DFT results

GFN1-xTB (tight binding) predicts that SnSi4C5 (R3m) has a c13 of 82.28 GPa, a c33 of 422.9 GPa and a c44 of 92.19 GPa. GGA-PBE predicts that monoclinic Ti2WNiSi4 (Pm, monoclinic) has a D(E) averaged from about 0.2 eV below to about 0.2 eV above EF of 0.473 states/eV per atom. GGA-PBEsol gives Y3ScO6 (R3) a lattice constant a of 5.646 angstrom, a unit-cell edge length c of 14.69 angstrom, a D_calc of 5.009 g cm⁻³ and a mean nearest-neighbour distance of 2.157 angstrom. GGA-PBE predicts that trigonal ZrTa3Nb4N8 (P3m1, trigonal) ((0001) biaxial strain, ε = +0.5%) has an average volume per atom of 11.0 Å^3/atom. GGA-PBEsol gives rhombohedral SrRu2HfO6 (R32, rhombohedral) (with the lattice vectors of SrAl2HfO6) a D(E) averaged from about 0.2 eV below to about 0.2 eV above EF of 0.654 states/eV per atom, a degree of spin polarisation around EF of -12.86 % and a highest spin moment of any atom of 0.396 μB. LDA predicts that SiSn (R-3m) has an average volume per atom of 26.2 Å^3/atom. GGA-PBEsol gives orthorhombic CeLaZn4 (Imm2, orthorhombic) ((001) biaxial strain, ε = +1.5%) a lattice constant a of 4.618 angstrom, a b-axis length of 7.437 angstrom, a unit-cell edge length c of 7.205 angstrom, a D_calc of 7.256 g cm⁻³, a mean nearest-neighbour distance of 2.723 angstrom and a shortest La–X distance (X in the first shell) of 3.107 angstrom. HSEsol predicts that trigonal CdHfSb2 (P3m1, trigonal) (remark: doubtful: the step to a band edge, which was taken from another method's bands, may not hold here) has a computed band-gap energy of 0.37 eV. LDA predicts that tetragonal ordered SrHf0.5Zr0.5O3 (I4/m, tetragonal) has a D_calc of 6.778 g cm⁻³, a mean nearest-neighbour distance of 2.155 angstrom, a lattice constant a of 5.672 angstrom, a unit-cell edge length c of 8.240 angstrom and a ⟨dNN⟩ (Zr site, 6-fold coordination) of 2.072 angstrom. PET-MAD-S 1.6 (machine-learned potential) gives hexagonal CdAl3 (P-6m2, hexagonal) an isotropic shear modulus μ (Hill approximation) of 20.64 GPa, a polycrystalline Young's modulus (Hill) of 56.80 GPa, a c11 of 117.8 GPa, a c12 of 70.17 GPa, a c13 of 55.14 GPa and a c33 of 98.34 GPa. GGA-PBE predicts that monoclinic Zn4GeS6 (Cc, monoclinic) (with the lattice vectors of Zn4SiS6) has a computed lowest direct band-gap energy E_dir of 1.355 eV. GGA-PBE predicts that tetragonal Cs2AgBiIBr5 (I4mm, tetragonal) (at 2 GPa) has a hole effective mass (harmonic mean over directions) of 0.332 m0. GGA-PBE gives orthorhombic Cu3CTe (Pmmm, orthorhombic) a minimum optical phonon frequency ω_min at the Γ point (imaginary modes negative) of 67.08 cm-1. GGA-PBE gives trigonal CoZn5O6 (P3m1, trigonal) a magnetization M of 0.25 μ_B/atom. AM05 predicts that Lu2CoRu5B4 (Cmmm) has a D(E) averaged from about 0.4 eV below to about 0.4 eV above EF of 0.649 states/eV per atom. LDA gives tetragonal ordered InSb0.5As0.5 (P-4m2, tetragonal) ((001) biaxial strain, ε = +2%) an average volume per atom of 31.1 Å^3/atom. r²SCAN gives orthorhombic WMoIrPt (Pmm2, orthorhombic) (under uniaxial strain of +1% in the [001] direction) a lattice constant a of 2.751 angstrom, a b-axis length of 4.457 angstrom, a unit-cell edge length c of 4.929 angstrom, a D_calc of 18.33 g cm⁻³, a mean nearest-neighbour distance of 2.738 angstrom and a shortest Mo–X distance (X in the first shell) of 2.733 angstrom. MACE-MPA-0 (machine-learned potential) predicts that monoclinic Ga7SbAs8 (Pm, monoclinic) has a minimum optical phonon frequency ω_min at the Γ point (imaginary modes negative) of 37.59 cm-1. PBE+U gives rhombohedral Y4Hf3MnO14 (R-3m, rhombohedral) a magnetization M of 0.14 μ_B/atom. HSE06@PBE predicts that tetragonal ordered Zr0.5Hf0.5O2 (P-4m2, tetragonal) ((001) biaxial strain, ε = +1%) has a computed band-gap energy of 6.07 eV. r²SCAN predicts that YAl3N4 (Pm-3m) has an average volume per atom of 10.4 Å^3/atom. GGA-PBE gives monoclinic FeRuCo2Ni2 (Pm, monoclinic) (under uniaxial strain of +2% in the [010] direction) a D(E) averaged from about 0.2 eV below to about 0.2 eV above EF of 1.377 states/eV per atom, a degree of spin polarisation around EF of -28.54 %, a highest spin moment of any atom of 2.395 μB, an energy difference ΔE with respect to the unstrained lattice of 3.611 meV/atom and a longitudinal stress in uniaxial tension (+) or compression (−) of 4.815 GPa. GGA-PBE gives monoclinic ordered Ta0.5Nb0.5C (Cm, monoclinic) (under uniaxial strain of -4.5% in the [100] direction, other dimensions fixed) a mean nearest-neighbour distance of 2.198 angstrom, a shortest C–X distance (X in the first shell) of 2.190 angstrom and a longest C bond length in the first coordination shell of 2.233 angstrom. r²SCAN gives trigonal MoNbSeTe3 (P3m1, trigonal) a D(E) averaged from about 0.2 eV below to about 0.2 eV above EF of 0.602 states/eV per atom.